DFT results

* GeMg2Sc (P4/mmm), neutral magnesium-on-germanium antisite, 32-atom cell: DFT-r2SCAN average outward displacement of the defect's nearest neighbors 0.023 Å, maximum displacement of a host atom from its unrelaxed position 0.105 Å
* AgBiLa2 (P4/mmm), neutral vacant bismuth site, 32-atom cell: DFT-r2SCAN average outward displacement of the defect's nearest neighbors -0.040 Å, maximum displacement of a host atom from its unrelaxed position 0.141 Å
* Al2CaCu2 (I4/mmm), neutral vacant aluminum site (4-fold site), 30-atom cell: DFT-r2SCAN average outward displacement of the defect's nearest neighbors -0.023 Å, maximum displacement of a host atom from its unrelaxed position 0.276 Å
* Al6Ge4PtY2 (R-3m), neutral germanium-on-aluminum antisite (next to 3 Ge and 1 Pt), 52-atom cell: DFT-r2SCAN average outward displacement of the defect's nearest neighbors 0.023 Å, maximum displacement of a host atom from its unrelaxed position 0.065 Å
* Al2Pd2Ti3 (R-3m), neutral vacant titanium site (next to 6 Al, 6 Pd and 2 Ti), 28-atom cell: DFT-r2SCAN average outward displacement of the defect's nearest neighbors -0.018 Å, maximum displacement of a host atom from its unrelaxed position 0.282 Å
* Mo8Ta3W (P1), neutral vacant tantalum site (site 1 of 3), 24-atom cell: DFT-r2SCAN (remark: doubtful: the result may have an error that comes from the set-up or the analysis) average outward displacement of the defect's nearest neighbors -0.033 Å
* C6Hf2Nb3Ta (P-3m1), neutral vacant hafnium site, 36-atom cell: DFT-r2SCAN average outward displacement of the defect's nearest neighbors 0.077 Å, maximum displacement of a host atom from its unrelaxed position 0.083 Å
* Al2O3 (Pm), neutral vacant oxygen site (site 1 of 9), 30-atom cell: DFT-HSE06 average outward displacement of the defect's nearest neighbors -0.080 Å, maximum displacement of a host atom from its unrelaxed position 0.377 Å
* CoNi2Pd (Cm), neutral cobalt-on-palladium antisite, 36-atom cell: DFT-r2SCAN average outward displacement of the defect's nearest neighbors -0.032 Å, maximum displacement of a host atom from its unrelaxed position 0.035 Å
* InGaB2As4 (P1), neutral Ga vacancy, 32-atom cell: DFT-r2SCAN average outward displacement of the defect's nearest neighbors -0.172 Å, maximum displacement of a host atom from its unrelaxed position 0.335 Å
* GeO8Sn6 (P6_3mc), neutral vacant oxygen site (site 4 of 4), 30-atom cell: DFT-HSE06 average outward displacement of the defect's nearest neighbors -0.186 Å, maximum displacement of a host atom from its unrelaxed position 0.186 Å
* GaPSSe3 (P1), neutral vacant phosphorus site, 36-atom cell: DFT-HSE06 average outward displacement of the defect's nearest neighbors -0.426 Å, maximum displacement of a host atom from its unrelaxed position 0.982 Å